When Y₃SiS₂ (Immm) is calculated with r2SCAN, the calculated density is 4.39 g/cm^3, the energy above the convex hull of competing phases is -7 meV/atom, the cohesion energy is 5.70 eV/atom and the electronic DOS g(EF) is 0.26 per eV per atom.

When the (21-34) facet of Sc₃AlO₆ (R-3) is calculated with r2SCAN, the semilocal EA is 1.29 eV and the semilocal ionization energy is 6.29 eV.

We ran r²SCAN+rVV10 on TeS₄O₁₄ (P2₁/c) and found that its self-trapped hole level depth is 3.10 eV and its EST (hole) is 1.389 eV.

We ran r²SCAN+U on CaCo₃V₄O₁₂ (P1) and found that its shear modulus μ is 102 GPa and its E is 264 GPa.

We ran r2SCAN on the (10-10) facet of Ta₂Cr₃Si (P6₃/mmc) (no spin) and found that its surface formation energy is 3.28 J m-2.

We ran r²SCAN, with faces that a learned potential relaxed and DFT didn't on AgZn₂O(BO₃) (P2₁/c) and found that its E_form of a 5 nm particle from MLFF-relaxed slabs not re-relaxed in DFT is -1.512 eV/atom.

When Heusler Cu₂TiIn (Fm-3m) is calculated with r2SCAN, the formation energy per atom is -0.16 eV/atom.

We ran r2SCAN on Co₃Ga (P6₃/mmc) and found that its net spin moment is 1.25 μ_B/atom.

We ran r²SCAN+rVV10 on Bi₃W₂SbO₁₂ (P1) and found that its calculated density is 8.98 g/cm^3, its energy above the convex hull of competing phases is 7 meV/atom and its cohesion energy is 5.27 eV/atom.

When GdICl2 (C2/m) is calculated with r²SCAN+rVV10, the bulk modulus B is 13 GPa.

We ran r2SCAN on ThMn₂Si₂ (I4/mmm) and found that its maximum magnetic moment on an individual atom is 3.37 μB, its magnetic polarization J is 0.00 T, its magnitude of the spin polarization at the Fermi level is 0.00 % and its energy by which FM order is favored over the best competing order is -106 meV per magnetic atom. Experimentally, it has an ordered moment of 1.75 μB (tetragonal, for Mn).

When moganite-type AlPO₄ (P2/c) is calculated with HSE06, the computed bandgap is 7.71 eV. In the lab, AlPO4 (phase not stated) shows an optical gap of 8.1 eV.